Co2LaY (0 1 0) surface in Amm2, 6.0-Å-thick slab; WC (remark: doubtful: it includes the strain energy of another functional's geometry); surface energy 1.65 J m⁻²
Na2O4PTl (1 0 0) surface in I-42m, 14.1-Å-thick slab; MACE-MPA-0 (machine-learned potential); surface energy 0.50 J m⁻²
Fe6Ge4Zr (0001) surface in R-3m, 19.7-Å-thick slab; PBEsol (remark: not the ground state); surface energy 1.73 J m⁻²
Sc2Si3 (1 0 0) surface in Fdd2, 6.7-Å-thick slab; PBEsol; surface energy 1.31 J m⁻²
Ir3Ru (10-10) surface in R-3m, 7.8-Å-thick slab; PBEsol; surface energy 3.23 J m⁻²
F6PdRb2 (1 1 1) surface in Fm-3m, 19.8-Å-thick slab; HSE06; surface energy 0.09 J m⁻²
Y2NBi in P4/nmm, (100) surface, 6.8 Å film; HSE06 (remark: doubtful: it includes the strain energy of another functional's geometry); surface energy 1.14 J m⁻²
AsFe2Ni (1 0 0) surface in I4/mmm, 7.0-Å-thick slab; PET-OMat-S (machine-learned potential); surface energy 1.57 J m⁻²
Fe4NiPt (1 1 0) surface in Pmmm, 4.2-Å-thick slab; LDA (remark: doubtful: it includes the strain energy of another functional's geometry); surface energy 2.72 J m⁻²
AuPd4W (1 1 0) surface in Pmmm, 6.8-Å-thick slab; HSE12 (remark: doubtful: it includes the strain energy of another functional's geometry); surface energy 1.57 J m⁻²
AsLi2S4Tl (1 0 0) surface in I-42m, 16.5-Å-thick slab; LDA (remark: doubtful: it includes the strain energy of another functional's geometry); surface energy 0.39 J m⁻²
HfSi3Ta4 (1 0 1) surface in I4/mcm, 9.0-Å-thick slab; r2SCAN+SOC (remark: doubtful: it includes the strain energy of another functional's geometry); surface energy 2.06 J m⁻²
V5Cr4 in I4/mmm, (110) surface, 18.4 Å film; PET-MAD-S 1.6 (machine-learned potential); surface energy 3.14 J m⁻²
Al2MoTi (0 1 0) surface in Imm2, 6.3-Å-thick slab; PET-OMat-S (machine-learned potential); surface energy 1.84 J m⁻²
PtRu2Sc3 (1 0 1) surface in P4/mmm, 12.2-Å-thick slab; HSE06 (remark: doubtful: it includes the strain energy of another functional's geometry); surface energy 2.20 J m⁻²
ordered Cd0.8Hg0.2Te (0 1 0) surface in Cm, 9.2-Å-thick slab; HSE06; surface energy 0.21 J m⁻²
AuCaSnY (1 1 0) surface in F-43m, 7.8-Å-thick slab; r2SCAN+SOC (remark: doubtful: it includes the strain energy of another functional's geometry); surface energy 0.74 J m⁻²
AuGeZn (1 1 0) surface in F-43m, 4.3-Å-thick slab; optB88-vdW (remark: doubtful: it includes the strain energy of another functional's geometry); surface energy 1.04 J m⁻²
CaPtAl in Pnma, (100) surface, 10.6 Å film; WC (remark: doubtful: it includes the strain energy of another functional's geometry); surface energy 1.46 J m⁻²
HfN3NbTi (11-20) surface in P3m1, 4.6-Å-thick slab; MACE-MPA-0 (machine-learned potential); surface energy 2.45 J m⁻²
fcc iridium (3 1 1) surface, 3.5-Å-thick slab; HSE03 (remark: doubtful: it includes the strain energy of another functional's geometry); surface energy 3.06 J m⁻²
K2NaNbSe4 in I-42m, (100) surface, 4.0 Å film; r2SCAN; surface energy 0.22 J m⁻²
Au4Bi3Sn2 (0 1 0) surface in C2/m, 8.4-Å-thick slab; HSE12s (remark: doubtful: it includes the strain energy of another functional's geometry); surface energy 0.41 J m⁻²
AuCsPRb (0 1 0) surface in Ama2, 15.2-Å-thick slab; PET-MAD-S 1.6 (machine-learned potential); surface energy 0.42 J m⁻²
Cd2S2TeZn (11-20) surface in P3m1, 4.1-Å-thick slab; PET-OMAD-S+D3(BJ) (machine-learned potential); surface energy 0.42 J m⁻²
RuAsTe in P21/c, (001) surface, 8.8 Å film; rSCAN (remark: doubtful: it includes the strain energy of another functional's geometry); surface energy 1.09 J m⁻²
CdHgSeTe (1 1 0) surface in Pmc21, 7.7-Å-thick slab; HSE06; surface energy 0.16 J m⁻²
Mn4Nb5W (1 1 0) surface in P4/mmm, 6.5-Å-thick slab; PBEsol; surface energy 2.88 J m⁻²
AgAuPdSn (11-20) surface in P3m1, 9.2-Å-thick slab; r2SCAN+D3(BJ)+SOC (remark: doubtful: it includes the strain energy of another functional's geometry); surface energy 0.95 J m⁻²
As4MoV (0 1 0) surface in Cm, 8.2-Å-thick slab; r2SCAN+SOC (remark: doubtful: it includes the strain energy of another functional's geometry); surface energy 1.45 J m⁻²
Ag2AuIn (11-20) surface in P3m1, 7.5-Å-thick slab; WC (remark: doubtful: it includes the strain energy of another functional's geometry); surface energy 0.92 J m⁻²
Pd6Sb2Sn (10-10) surface in P-62m, 19.3-Å-thick slab; HSE06 (remark: doubtful: it includes the strain energy of another functional's geometry); surface energy 1.02 J m⁻²